Simulation summary

1. gas-phase ion-pair dissociation e⁻ + InOI → InI⁺ + O⁻ + e⁻: B2GP-PLYP-D3(BJ)//ωB97X-D3(BJ) (remark: not checked against measurements) thermodynamic threshold energy at 0 K 9.73 eV
2. SiHCl₃* dissociation into SiCl₃* and H* on the Si-terminated (112) surface of tetragonal MoSi₂ with 12.1 preadsorbed O atoms per nm², cell cross-section 1.24 nm^2: harmonic transition-state theory on optB88-vdW//rev-vdW-DF2 (remark: the same calculation in rev-vdW-DF2 missed its lab check on clean surfaces' barriers; the surface itself rearranges; the layer has a lower arrangement that the search missed; may include a further rebuilding of the surface; only an estimate, as no saddle converged) log₁₀ of the forward rate constant kf (s⁻¹) at 200 °C 2.2, log₁₀ of the forward rate constant kf (s⁻¹) at 300 °C 3.9, log₁₀ of the forward rate constant kf (s⁻¹) at 400 °C 5.1
3. EtOH adsorbed on hydroxylated α-Al2O3(0001), with 15.3 bridging OH per nm², coverage 0.73 per nm², intact: RPA+rSE@PBEsol//r2SCAN+rVV10 (remark: not checked against measurements) ΔE_ads (negative means binding) -0.72 eV
4. WZ Al₀.₇₅Sc₀.₂₅N(0001) between (0001)-oriented zirconium plates with no voltage across them, 8 cation planes thick, ordered alloy with zigzag chains of the rarer cation, hcp Zr strained to fit the film, single domain, planes counted from the interface that the polarization points away from: r2SCAN+rVV10 (remark: not checked against measurements; an interface reacted) DOS at the Fermi level in cation layer 7 0.0080 per eV per cation, DOS at the Fermi level in cation layer 8 0.048 per eV per cation
5. amorphous InGaZnO4 with 6.9 OH per nm², C atom (bonded to 2 F, and to O and Ga of the surface) of intact adsorbed CF2, coverage 0.86 per nm²: r2SCAN on r2SCAN+rVV10 geometries (remark: one small patch, and a learned potential made the glass; the surface is metastable, as it has a lower form; a bond of the surface opens) Bader charge on C in the ground state 1.40 e, atoms-in-molecules (AIM) charge on C with the core vacancy present and its charge counted 0.65 e, core-hole-induced increase in the adsorbate's Bader electron count (overestimates CT) 0.97
6. wurtzite Al₀.₆₇Sc₀.₃₃N containing 16.7 at.% yttrium relative to total cations, film orientation (0001), +1% biaxial strain, Al₂₄Sc₁₆Y₈N₄₈ simulation cell, one quasi-random structure: r2SCAN+rVV10 (remark: this method missed its lab check) thickness-extensional coupling factor squared, k_t² 30.9 %
7. neutral Sc atom interacting with a neutral Kr atom in vacuum, b = 0 trajectory on the lowest electronic state found, as a function of relative translational energy: scalar-relativistic Hartree-Fock (remark: not checked against measurements) internuclear separation at closest approach for E = 1000 eV 0.550 Å, internuclear separation at closest approach for E = 3000 eV 0.3807 Å
8. bare Mo(110), Cl atom (bonded to Si; one of 2 alike) of intact adsorbed Si2Cl6, coverage 0.89 per nm²: r2SCAN on r2SCAN+rVV10 geometries (remark: at best metastable, as a reacted form is lower; a charge-transfer final state, so the main line may lie higher) atoms-in-molecules (AIM) charge on Cl with the core vacancy present and its charge counted -0.10 e, core-hole-induced increase in the adsorbate's Bader electron count (overestimates CT) 0.91
9. nonpolar o-phase (Pbcn) HfO₂ (010) film with 8 layers of metal ions and vacuum on both sides, Miller indices referred to a 4.9 × 5.7 × 5.2 Å cell, clean surface: r2SCAN+rVV10 (remark: this method missed its lab check) cation interlayer relaxation Δd_1,2 vs. bulk (counted from the surface inward, top and bottom averaged) -2.0 %, cation interlayer relaxation Δd_2,3 vs. bulk (counted from the surface inward, top and bottom averaged) -0.4 %, cation interlayer relaxation Δd_3,4 vs. bulk (counted from the surface inward, top and bottom averaged) -0.2 %, cation interlayer relaxation Δd_4,5 vs. bulk (counted from the surface inward, top and bottom averaged) -0.1 %
10. RhH(PF₃)₄ adsorbed on the Al/Rh termination of RhAl(110): optB88-vdW//rev-vdW-DF2 (remark: the same calculation in rev-vdW-DF2 missed its lab check on binding energies) Gibbs adsorption energy within the harmonic approximation at 200 °C and 10 Pa 0.60 eV, Gibbs adsorption energy within the harmonic approximation at 300 °C and 10 Pa 0.88 eV, Gibbs adsorption energy within the harmonic approximation at 400 °C and 10 Pa 1.15 eV
11. amorphous In-Ga oxide (In:Ga = 2:1), metal atom (of those within 4 Å) whose 1s level changes most at interstitial H (charge +1): DFT (r2SCAN) (remark: such values missed their lab check, which had only other elements; a learned potential made the glass; some sites include a lasting rearrangement of the glass) average absolute ¹¹⁵In quadrupole coupling constant C_Q over 6 sites occupied by In 240 MHz, ¹¹⁵In C_Q magnitude (min. of 6 In sites) 142 MHz, unsigned quadrupolar coupling C_Q of the ¹¹⁵In nucleus, greatest value among 6 sites where the species is In 362 MHz, variability (1 SD) in the magnitude of the ¹¹⁵In QCC (C_Q) across 6 In-occupied sites 89 MHz
12. (101) face of alpha-cristobalite SiO₂ carrying 4.9 hydroxyls per square nanometre as single silanols, C atom (in C13H17HfO4; bonded to O and 3 C) of the adsorbed product of the step O-Hf(MeCp)2(OMe)* + O3 → O-Hf(MeCp)(OMe)(MeCpO3)* (earlier: Hf(MeCp)2Me(OMe) binds at O-H and loses Me as CH4), adsorbed at a surface density of 0.61 × 10¹⁴ per cm²: HSE06 ΔSCF on r2SCAN+rVV10 geometries (remark: not checked against measurements; the product may have lower forms) core-level C 1s binding-energy shift (relative to C bonded to 3 C and Hf in gaseous Hf(MeCp)2Me(OMe)) 2.22 eV
13. aqueous oxidation of the Si-H bond of Si(OSiH3)3-H (a cluster model of silicon's native oxide) by H2O2 with HCl, 3 further explicit waters, etchant at 1 mol/L, its parts already together, an alternative to the lowest path found, one-step oxidation: PBE0-D3(BJ)/SMD//B3LYP-D4 (remark: this method missed its lab check) activation free energy at 25 °C (largest rise from the reactants or any earlier minimum) 114.7 kJ/mol
14. BH adsorbate on Rh(111): optB88-vdW//rev-vdW-DF2 (remark: the same calculation in rev-vdW-DF2 missed its lab check) ΔE_form (ref. BH₃(g) and H₂(g)) -1.84 eV
15. AlN (P6₃mc), inversion domain boundary of the type IDB* on (10-10), biaxially compressed by 2% in the plane, recurring with a period of 30 Å: DFT (r2SCAN) (remark: not checked against measurements) calculated BGN 0.084 eV, ΔEv relative to the perfect crystal 0.064 eV, CBM shift relative to the perfect crystal -0.019 eV
16. VN (P-6m2), interstitial Cu (Cuᵢ) diffusion: optB86b-vdW on r2SCAN geometries (remark: not checked against measurements) Em (3D) 2.97 eV, formation energy of the highest transition state for Cu migration, referenced to bulk Cu 11.57 eV